Computed values

CHC(C)NH adsorbed on Co/Si-terminated CoSi2(110) / rev-vdW-DF2 (remark: this method missed its lab check) / E_form (ref. CH4(g), NH3(g), H2(g)): 3.65 eV
adsorbed Ru(CH3C(CH)C(CH2)CH3) on RuAl(110) with mixed Al/Ru termination / RPBE//rev-vdW-DF2 (remark: the same calculation in rev-vdW-DF2 missed its lab check; some starts fell apart, so it may be short-lived) / ΔE_f (vs. Ru(s), CH4(g), H2(g)): 7.49 eV
atomic O adsorbed on Ir(211) precovered with 7.3 CO per nm², 1.09 nm² cell / r2SCAN+rVV10//rev-vdW-DF2 (remark: the same calculation in rev-vdW-DF2 missed its lab check on clean surfaces; the layer rearranges into a higher form than its reference, and a lower one may exist; the layer has a lower arrangement that the search missed) / formation energy relative to H2O(g) and H2(g): 0.30 eV / ΔE_ads relative to the clean surface (positive = weaker adsorption): 0.53 eV
atomic Al on Al-precovered Ru(0001) (13.2 Al/nm²), slab cell with a surface area of 1.59 nm² / rev-vdW-DF2 (remark: this method missed its lab check on clean surfaces; the surface itself rearranges; the search may have missed a lower arrangement of the layer) / ΔE_form vs. Al(s): -0.64 eV